Compound	Space group	Functional	Mean magnitude of the group velocity on the Fermi surface [10⁵ m/s]
NbTaP2	P-6m2	r²SCAN	4.198